Calculated properties

Calculations on Sn4P3 (tetratin triphosphide) in R-3m, #166 with phonons alone in r²SCAN, at 300 K yield a mean free path of electrons at 300 K in r2SCAN of 9.7 nm. With PBEsol, for the best-conducting or the mean polarisation, we obtain for YMg5Pt in P4/mmm (wavelength: 633, thickness: 10) an energy of the lowest plasmon for the best-conducting or the mean polarisation of 11.57 eV.